DFT results

r2SCAN run on SrAl2O(BO3)2 (R-3c) finished: E_form = -3.1 eV atom⁻¹